Calculated properties

Task: estimate the HISS result for near-interfacial V_O defect containing 2 added H atoms, a-HfO₂ on a-InGaZnO₄ (within non-crystalline InGaZnO₄, 6.3 Å from interface no. 1) (remark: one site in one model; shallow levels aren't counted; the passivant doesn't stay bonded at the defect; a nearby site is lower; a lower state of another sort isn't counted; includes a wider rearrangement of the stack).
Answer: lowest-formation-energy charge state with the Fermi level at the valence band edge of amorphous InGaZnO₄ 4 e and stable charge state at the CBM of amorphous InGaZnO₄ 2 e

Q: What does HISS give for O vacancy with added H near the amorphous SiO₂/amorphous InGaZnO₄ interface (model 2) (within non-crystalline InGaZnO₄, 0.5 Å from interface no. 1) (remark: one site in one model; shallow levels aren't counted; the passivant doesn't stay bonded at the defect; includes a wider rearrangement of the stack)?
A: The lowest-formation-energy charge state with the Fermi level at the valence band edge of amorphous InGaZnO₄ is 3 e and the stable charge state at the CBM of amorphous InGaZnO₄ is 1 e.

Q: What does HISS give for N substituting for O near the a-Al₂O₃/a-InGaZnO₄ interface (within non-crystalline InGaZnO₄, 6.5 Å from interface no. 1) (remark: one site in one model; shallow levels aren't counted; includes a wider rearrangement of the stack)?
A: The lowest-formation-energy charge state with the Fermi level at the valence band edge of amorphous InGaZnO₄ is 4 e and the stable charge state at the CBM of amorphous InGaZnO₄ is -1 e.